Computed values

Cs3Bi2Br9 (P-3m1), holes | HSE06 + spin-orbit coupling | S (300 K, doping 1e+18 cm⁻³): 594 uV/K | S (300 K, doping 1e+19 cm⁻³): 396 uV/K | S (300 K, doping 1e+20 cm⁻³): 198 uV/K | S (300 K, doping 1e+21 cm⁻³): 37 uV/K
Ba3Al2P4 (C2/c), electrons | r2SCAN + spin-orbit coupling | S (300 K, doping 1e+18 cm⁻³): -556 uV/K | S (300 K, doping 1e+19 cm⁻³): -359 uV/K | S (300 K, doping 1e+20 cm⁻³): -173 uV/K | S (300 K, doping 1e+21 cm⁻³): -55 uV/K
double perovskite Ba2ScNbO6 (Fm-3m), holes | r2SCAN + spin-orbit coupling | S (300 K, doping 1e+18 cm⁻³): 746 uV/K | S (300 K, doping 1e+19 cm⁻³): 548 uV/K | S (300 K, doping 1e+20 cm⁻³): 352 uV/K | S (300 K, doping 1e+21 cm⁻³): 165 uV/K
BaGeB2Se6 (P1, No. 1), hole transport | r2SCAN + spin-orbit coupling | S (300 K, doping 1e+18 cm⁻³): 577 uV/K | S (300 K, doping 1e+19 cm⁻³): 384 uV/K | S (300 K, doping 1e+20 cm⁻³): 216 uV/K | S (300 K, doping 1e+21 cm⁻³): 91 uV/K
Mg3HgTe4 (P-43m), holes | HSE06 + spin-orbit coupling | S (300 K, doping 1e+18 cm⁻³): 517 uV/K | S (300 K, doping 1e+19 cm⁻³): 321 uV/K | S (300 K, doping 1e+20 cm⁻³): 143 uV/K | S (300 K, doping 1e+21 cm⁻³): 43 uV/K
BiInWO6 (P-31c), electrons | r2SCAN + spin-orbit coupling | S (300 K, doping 1e+18 cm⁻³): -528 uV/K | S (300 K, doping 1e+19 cm⁻³): -332 uV/K | S (300 K, doping 1e+20 cm⁻³): -151 uV/K | S (300 K, doping 1e+21 cm⁻³): -43 uV/K
GeSeS (P21/c), holes | HSE06 + spin-orbit coupling | S (300 K, doping 1e+18 cm⁻³): 490 uV/K | S (300 K, doping 1e+19 cm⁻³): 300 uV/K | S (300 K, doping 1e+20 cm⁻³): 168 uV/K | S (300 K, doping 1e+21 cm⁻³): 114 uV/K
tungsten monohydride (WH) (P63/mmc, No. 194), hole transport | r2SCAN + spin-orbit coupling (remark: The undoped crystal's own electrons and holes change the coefficient by 10 μV/K or more up to 10²¹ per cm³ at 300 K, up to 10²¹ at 600 K and up to 10²¹ at 900 K, and the second set's often at heavier doping and lower temperature too. Those values hang on the overlap, and on giving electrons and holes the same relaxation time. r2SCAN can close a real gap) | S (300 K, doping 1e+18 cm⁻³): 0 uV/K | S (300 K, doping 1e+19 cm⁻³): 0 uV/K | S (300 K, doping 1e+20 cm⁻³): 1 uV/K | S (300 K, doping 1e+21 cm⁻³): 3 uV/K
Sb2O2(SO4) (P21212), holes | HSE06 + spin-orbit coupling | S (300 K, doping 1e+18 cm⁻³): 694 uV/K | S (300 K, doping 1e+19 cm⁻³): 496 uV/K | S (300 K, doping 1e+20 cm⁻³): 302 uV/K | S (300 K, doping 1e+21 cm⁻³): 119 uV/K
lithium hexafluoroniobate (LiNbF6) (R-3, No. 148), negative charge carriers (e⁻) | r2SCAN + spin-orbit coupling (remark: The electrons are so heavy that they may hop rather than move in bands, which the calculation assumes) | S (300 K, doping 1e+18 cm⁻³): -866 uV/K | S (300 K, doping 1e+19 cm⁻³): -667 uV/K | S (300 K, doping 1e+20 cm⁻³): -469 uV/K | S (300 K, doping 1e+21 cm⁻³): -270 uV/K
trimagnesium diantimonide (Mg3Sb2) (P-3m1, No. 164), hole transport | r2SCAN + spin-orbit coupling (remark: The undoped crystal's own electrons and holes change the coefficient by 10 μV/K or more up to 10¹⁸ per cm³ at 600 K and up to 10¹⁹ at 900 K, and the second set's often at heavier doping and lower temperature too. Those values, of which some even have their sign reversed, hang on the gap, and on giving electrons and holes the same relaxation time. r2SCAN usually makes a gap too narrow. HSE06 gives these bands a gap of 0.48 eV) | S (300 K, doping 1e+18 cm⁻³): 379 uV/K | S (300 K, doping 1e+19 cm⁻³): 194 uV/K | S (300 K, doping 1e+20 cm⁻³): 62 uV/K | S (300 K, doping 1e+21 cm⁻³): 27 uV/K
copper diphosphide (CuP2) (P21/c, No. 14), hole transport | HSE06 + spin-orbit coupling | S (300 K, doping 1e+18 cm⁻³): 580 uV/K | S (300 K, doping 1e+19 cm⁻³): 383 uV/K | S (300 K, doping 1e+20 cm⁻³): 197 uV/K | S (300 K, doping 1e+21 cm⁻³): 65 uV/K
BaN3Cl (P21/m, No. 11), hole transport | r2SCAN + spin-orbit coupling (remark: The holes are so heavy that they may hop rather than move in bands, which the calculation assumes) | S (300 K, doping 1e+18 cm⁻³): 787 uV/K | S (300 K, doping 1e+19 cm⁻³): 588 uV/K | S (300 K, doping 1e+20 cm⁻³): 391 uV/K | S (300 K, doping 1e+21 cm⁻³): 197 uV/K
CaTiSiO5 (C2/c), electrons | HSE06 + spin-orbit coupling | S (300 K, doping 1e+18 cm⁻³): -642 uV/K | S (300 K, doping 1e+19 cm⁻³): -445 uV/K | S (300 K, doping 1e+20 cm⁻³): -257 uV/K | S (300 K, doping 1e+21 cm⁻³): -121 uV/K
Sr3PN (Pm-3m), holes | r2SCAN + spin-orbit coupling (remark: The undoped crystal's own electrons and holes change the coefficient by 10 μV/K or more up to 10¹⁸ per cm³ at 900 K, and the second set's often at heavier doping and lower temperature too. Those values hang on the gap, and on giving electrons and holes the same relaxation time. r2SCAN usually makes a gap too narrow. HSE06 gives these bands a gap of 1.29 eV) | S (300 K, doping 1e+18 cm⁻³): 496 uV/K | S (300 K, doping 1e+19 cm⁻³): 301 uV/K | S (300 K, doping 1e+20 cm⁻³): 130 uV/K | S (300 K, doping 1e+21 cm⁻³): 42 uV/K
TiLa4O4Se4 (C2/m, No. 12), hole transport | r2SCAN + spin-orbit coupling (remark: The undoped crystal's own electrons and holes change the coefficient by 10 μV/K or more up to 10¹⁸ per cm³ at 600 K and up to 10¹⁹ at 900 K, and the second set's often at heavier doping and lower temperature too. Those values, of which some even have their sign reversed, hang on the gap, and on giving electrons and holes the same relaxation time. r2SCAN usually makes a gap too narrow. HSE06 gives these bands a gap of 1.42 eV) | S (300 K, doping 1e+18 cm⁻³): 621 uV/K | S (300 K, doping 1e+19 cm⁻³): 424 uV/K | S (300 K, doping 1e+20 cm⁻³): 238 uV/K | S (300 K, doping 1e+21 cm⁻³): 74 uV/K
ordered MgTe0.25Se0.5S0.25 (P-4m2, No. 115), hole transport | HSE06 + spin-orbit coupling | S (300 K, doping 1e+18 cm⁻³): 650 uV/K | S (300 K, doping 1e+19 cm⁻³): 452 uV/K | S (300 K, doping 1e+20 cm⁻³): 258 uV/K | S (300 K, doping 1e+21 cm⁻³): 79 uV/K
K3B6O10Cl (R3m), holes | r2SCAN + spin-orbit coupling (remark: The holes are so heavy that they may hop rather than move in bands, which the calculation assumes) | S (300 K, doping 1e+18 cm⁻³): 785 uV/K | S (300 K, doping 1e+19 cm⁻³): 587 uV/K | S (300 K, doping 1e+20 cm⁻³): 388 uV/K | S (300 K, doping 1e+21 cm⁻³): 191 uV/K
AlAgCaF6 (P-31c, No. 163), negative charge carriers (e⁻) | r2SCAN + spin-orbit coupling | S (300 K, doping 1e+18 cm⁻³): -430 uV/K | S (300 K, doping 1e+19 cm⁻³): -236 uV/K | S (300 K, doping 1e+20 cm⁻³): -78 uV/K
WSb2O6 (P-1, No. 2), negative charge carriers (e⁻) | r2SCAN + spin-orbit coupling | S (300 K, doping 1e+18 cm⁻³): -530 uV/K | S (300 K, doping 1e+19 cm⁻³): -332 uV/K | S (300 K, doping 1e+20 cm⁻³): -137 uV/K | S (300 K, doping 1e+21 cm⁻³): -17 uV/K
ZnSr2N2 (I4/mmm, No. 139), negative charge carriers (e⁻) | HSE06 + spin-orbit coupling | S (300 K, doping 1e+18 cm⁻³): -376 uV/K | S (300 K, doping 1e+19 cm⁻³): -189 uV/K | S (300 K, doping 1e+20 cm⁻³): -76 uV/K | S (300 K, doping 1e+21 cm⁻³): -77 uV/K
TaScLa2O7 (Imma, No. 74), hole transport | r2SCAN + spin-orbit coupling | S (300 K, doping 1e+18 cm⁻³): 630 uV/K | S (300 K, doping 1e+19 cm⁻³): 432 uV/K | S (300 K, doping 1e+20 cm⁻³): 242 uV/K | S (300 K, doping 1e+21 cm⁻³): 88 uV/K
caesium hexachloroplumbate(IV) (Cs2PbCl6) (Fm-3m, No. 225), negative charge carriers (e⁻) | r2SCAN + spin-orbit coupling | S (300 K, doping 1e+18 cm⁻³): -400 uV/K | S (300 K, doping 1e+19 cm⁻³): -210 uV/K | S (300 K, doping 1e+20 cm⁻³): -69 uV/K
BaBe2Si2O7 (Pmn21), holes | HSE06 + spin-orbit coupling (remark: The holes are so heavy that they may hop rather than move in bands, which the calculation assumes) | S (300 K, doping 1e+18 cm⁻³): 750 uV/K | S (300 K, doping 1e+19 cm⁻³): 552 uV/K | S (300 K, doping 1e+20 cm⁻³): 354 uV/K | S (300 K, doping 1e+21 cm⁻³): 162 uV/K
Cd(CH4N2S)2(SCN)2 (P-1), electrons | r2SCAN + spin-orbit coupling | S (300 K, doping 1e+18 cm⁻³): -647 uV/K | S (300 K, doping 1e+19 cm⁻³): -450 uV/K | S (300 K, doping 1e+20 cm⁻³): -262 uV/K | S (300 K, doping 1e+21 cm⁻³): -108 uV/K
Sr2SnBiP (P21/m), electrons | r2SCAN + spin-orbit coupling (remark: The undoped crystal's own electrons and holes change the coefficient by 10 μV/K or more up to 10¹⁸ per cm³ at 600 K and up to 10¹⁹ at 900 K, and the second set's often at heavier doping and lower temperature too. Those values hang on the gap, and on giving electrons and holes the same relaxation time. r2SCAN usually makes a gap too narrow. HSE06 gives these bands a gap of 0.40 eV) | S (300 K, doping 1e+18 cm⁻³): -307 uV/K | S (300 K, doping 1e+19 cm⁻³): -132 uV/K | S (300 K, doping 1e+20 cm⁻³): -36 uV/K
TiBaGeO5 (C2/c, No. 15), hole transport | HSE06 + spin-orbit coupling | S (300 K, doping 1e+18 cm⁻³): 770 uV/K | S (300 K, doping 1e+19 cm⁻³): 571 uV/K | S (300 K, doping 1e+20 cm⁻³): 374 uV/K | S (300 K, doping 1e+21 cm⁻³): 183 uV/K
Pd3Rb2S4 (Fmmm, No. 69), hole transport | r2SCAN + spin-orbit coupling (remark: The undoped crystal's own electrons and holes change the coefficient by 10 μV/K or more up to 10¹⁸ per cm³ at 900 K, and the second set's often at heavier doping and lower temperature too. Those values hang on the gap, and on giving electrons and holes the same relaxation time. r2SCAN usually makes a gap too narrow. HSE06 gives these bands a gap of 2.20 eV) | S (300 K, doping 1e+18 cm⁻³): 641 uV/K | S (300 K, doping 1e+19 cm⁻³): 445 uV/K | S (300 K, doping 1e+20 cm⁻³): 260 uV/K | S (300 K, doping 1e+21 cm⁻³): 117 uV/K
GaAuBa (P213, No. 198), hole transport | r2SCAN + spin-orbit coupling (remark: The undoped crystal's own electrons and holes change the coefficient by 10 μV/K or more up to 10²¹ per cm³ at 300 K, up to 10²¹ at 600 K and up to 10²¹ at 900 K, and the second set's often at heavier doping and lower temperature too. Those values hang on the overlap, and on giving electrons and holes the same relaxation time. r2SCAN can close a real gap. HSE06 gives these bands no gap) | S (300 K, doping 1e+18 cm⁻³): 13 uV/K | S (300 K, doping 1e+19 cm⁻³): 13 uV/K | S (300 K, doping 1e+20 cm⁻³): 13 uV/K | S (300 K, doping 1e+21 cm⁻³): 18 uV/K
double perovskite HfMgLa2O6, hole transport | r2SCAN + spin-orbit coupling | S (300 K, doping 1e+18 cm⁻³): 697 uV/K | S (300 K, doping 1e+19 cm⁻³): 499 uV/K | S (300 K, doping 1e+20 cm⁻³): 304 uV/K | S (300 K, doping 1e+21 cm⁻³): 136 uV/K
SnGa2Te (I-42d, No. 122), negative charge carriers (e⁻) | r2SCAN + spin-orbit coupling (remark: The undoped crystal's own electrons and holes change the coefficient by 10 μV/K or more up to 10¹⁸ per cm³ at 600 K and up to 10¹⁹ at 900 K, and the second set's often at heavier doping and lower temperature too. Those values hang on the gap, and on giving electrons and holes the same relaxation time. r2SCAN usually makes a gap too narrow. HSE06 gives these bands a gap of 0.56 eV) | S (300 K, doping 1e+18 cm⁻³): -85 uV/K | S (300 K, doping 1e+19 cm⁻³): -88 uV/K | S (300 K, doping 1e+20 cm⁻³): -86 uV/K
CdAg2SiO4 (I-4, No. 82), negative charge carriers (e⁻) | r2SCAN + spin-orbit coupling (remark: The undoped crystal's own electrons and holes change the coefficient by 10 μV/K or more up to 10¹⁹ per cm³ at 600 K and up to 10¹⁹ at 900 K, and the second set's often at heavier doping and lower temperature too. Those values hang on the gap, and on giving electrons and holes the same relaxation time. r2SCAN usually makes a gap too narrow. HSE06 gives these bands a gap of 1.24 eV) | S (300 K, doping 1e+18 cm⁻³): -350 uV/K | S (300 K, doping 1e+19 cm⁻³): -172 uV/K | S (300 K, doping 1e+20 cm⁻³): -50 uV/K